Computed values

At the transition-state theory on ωB97M-V//r²SCAN+rVV10 level, the reaction N-[C4H8O]* + Mo(NtBu)2(NMe2)2 → N-Mo(NtBu)2(NMe2)* + [C4H8O]NMe2* (Mo(NtBu)2(NMe2)2 = bis(tert-butylimido)bis(dimethylamido)molybdenum) at a full inhibitor layer of butanal (bound by butanal → C4H8O*; 0.9 per nm²) on amorphous Si₃N₄ with 4.3×10¹⁴ cm⁻² NH₂ and 4.3×10¹⁴ cm⁻² NH (1.16 nm² cell, gas at 10 Pa) (remark: not checked against measurements; crowded by its periodic images; from a constrained structure, not a true saddle; its edge-sharing tetrahedra may be unusually reactive; one patch of a glass that a learned potential made; the slab has a lower form; with estimated vibrations) shows a log10 of the rate constant from the adsorbed state in s⁻¹ at 250 °C of -41.5. At the transition-state theory on rev-vdW-DF2//r²SCAN+rVV10 level, the reaction [C4H12NSi]* + Ru(C6H6)(chd) → [C4H12NSi]Ru(C6H6)* + chd (Ru(C6H6)(chd) = (benzene)(1,3-cyclohexadiene)ruthenium) at a full inhibitor layer of bis(dimethylamino)dimethylsilane (bound by SiMe2(NMe2)2 + H* → SiC4H12N* + C2H7N; 2.1 per nm²) on non-crystalline SiO₂ with 4.1 surface OH groups per square nanometer (1.45 nm² cell, gas at 10 Pa) (remark: not checked against measurements; from a constrained structure, not a true saddle; one patch of a glass that a learned potential made; the slab has a lower form; the true top may be higher; with estimated vibrations) shows a log10 of the rate constant from the adsorbed state in s⁻¹ at 250 °C of -18.5. At the transition-state theory on HSE06-D3(BJ)//r²SCAN+rVV10 level, the reaction O-H* + HfCp2Me2 → O-Hf(C5H5)Me2* + CpH (HfCp2Me2 = bis(cyclopentadienyl)dimethylhafnium) at a full inhibitor layer of aniline (bound by aniline + OH* → C6H6N* + H2O; 4.2 per nm²) on amorphous HfO2 with 6.7 OH per nm² (1.19 nm² cell, gas at 10 Pa) (remark: not checked against measurements; from a constrained structure, not a true saddle; one patch of a glass that a learned potential made; with estimated vibrations) shows a log10 of the rate constant from the adsorbed state in s⁻¹ at 250 °C of -48.5. At the transition-state theory on HSE06-D3(BJ)//r²SCAN+rVV10 level, the reaction HfCp(OMe)3 → Hf(C5H5)(OMe)2* + OMe* (HfCp(OMe)3 = (cyclopentadienyl)trimethoxohafnium) on non-crystalline Al₂O₃ with 7.2 surface OH groups per square nanometer (1.11 nm² cell, gas at 10 Pa) (remark: r2SCAN+rVV10 missed its lab check on sticking probabilities; a lower path may exist; crowded by its periodic images; one patch of a glass that a learned potential made; the slab has a lower form; with estimated vibrations) shows a log10 of the rate constant from the adsorbed state in s⁻¹ at 250 °C of 7.0.